When Pt2CuIn (P4/mmm) is calculated with DFT-r2SCAN, the λep⟨(ħω)²⟩ with the r²SCAN functional is 28 meV² and the r2SCAN logarithmically averaged phonon energy ħω_log is 11.0 meV.
We ran DFT-r2SCAN on C5HfTi5 (C2/m) and found that its λep⟨(ħω)²⟩ with the r²SCAN functional is 776 meV² and its logarithmically averaged phonon energy ħω_log is 42.4 meV.
We ran DFT-r2SCAN on Ag3Al2Rb (Cmcm) and found that its λep⟨(ħω)²⟩ with the r²SCAN functional is 111 meV² and its r2SCAN logarithmically averaged phonon energy ħω_log is 14.4 meV.
We ran DFT-r2SCAN on Al4Ca3Si6 (P-3m1) and found that its λep⟨(ħω)²⟩ with the r²SCAN functional is 262 meV² and its logarithmically averaged phonon energy ħω_log is 23.8 meV.
When LuPdSn (P-62m) is calculated with DFT-r2SCAN, the λep⟨(ħω)²⟩ with the r²SCAN functional is 42 meV² and the r2SCAN logarithmically averaged phonon energy ħω_log is 7.4 meV.
We ran DFT-r2SCAN on Ni4Si (I4/m) and found that its λep⟨(ħω)²⟩ with the r²SCAN functional is 110 meV² and its r2SCAN logarithmically averaged phonon energy ħω_log is 22.0 meV.
When Bi2Sc3Se (Fddd) is calculated with DFT-r2SCAN, the λep⟨(ħω)²⟩ with the r²SCAN functional is 95 meV² and the r2SCAN logarithmically averaged phonon energy ħω_log is 16.0 meV.
We ran DFT-r2SCAN on Ni7Sn8 (P2/m) and found that its λep⟨(ħω)²⟩ with the r²SCAN functional is 65 meV² and its logarithmically averaged phonon energy ħω_log is 14.2 meV.